At the r²SCAN+SOC level, La₄PdO₇ (lanthanum palladium oxide) (space group C2/m, monoclinic) (remark: The undoped crystal's own electrons and holes change the coefficient by 10 μV/K or more up to 10¹⁸ per cm³ at 600 K and up to 10²⁰ at 900 K, and the second set's often at heavier doping and lower temperature too. Those values, of which some even have their sign reversed, hang on the gap, and on giving electrons and holes the same relaxation time. r2SCAN usually makes a gap too narrow. HSE06 gives these bands a gap of 2.17 eV) shows a 600 K conductivity-to-relaxation-time ratio (undoped) of 0.021 ×10¹⁸ per Ω m s and a 900 K conductivity-to-relaxation-time ratio (undoped) of 0.32 ×10¹⁸ per Ω m s.